Computed values

Formula & System & Method & Remark & Electronic reaction energy ΔE_r [eV] & ΔG at 200 °C with each gas at 1 bar [eV] & ΔG at 300 °C with each gas at 1 bar [eV] & ΔG at 400 °C with each gas at 1 bar [eV] \\
\hline
the reaction Mo(PhEt)2(g) + 32 N2O(g) → Mo(s) + 16 CO2(g) + 10 H2(g) + 32 N2(g) & PhEt: ethylbenzene & rev-vdW-DF2 & this method missed its lab check, putting depositions too far uphill & -71.08 & -91.09 & -94.59 & -98.18 \\
reaction Ru(Me-amd)2(CO)2(g) + 2 H2(g) → Ru(s) + 2 CH3CHNCH3(g) + C2H2(g) + 2 CO(g) + 2 NH3(g) & Me-amd: N,N'-dimethylacetamidinate & optB88-vdW//rev-vdW-DF2 & this method missed its lab check, putting depositions too far uphill & 3.83 & 0.74 & 0.10 & -0.52 \\
reaction Ir(CH2CHCH2)3(g) + 51/4 O2(g) → Ir(s) + 9 CO2(g) + 15/2 H2O(g) & - & rev-vdW-DF2 & this method missed its lab check, putting depositions too far uphill & -54.75 & -56.00 & -56.34 & -56.68 \\
reaction RhCl(PF3)2(g) → Rh(s) + 2 PF3(g) + 1/2 Cl2(g) & - & rev-vdW-DF2 & this method missed its lab check, putting depositions too far uphill & 0.74 & -0.38 & -0.58 & -0.79 \\